DFT results

YGe<sub>3</sub> (yttrium germanide) (space group Cmcm, no. 63), (110) slab, 11.8 Å film | HISS | electronic density of states near the Fermi level (within about 0.2 eV): 0.322 states/eV per atom
Ca-Pd-Ag compound Ca<sub>5</sub>PdAg<sub>4</sub> (space group P4/mmm, no. 123), (101) slab, 14.1 Å film | DFT-PBEsol | electronic density of states near the Fermi level (within about 0.2 eV): 0.562 states/eV per atom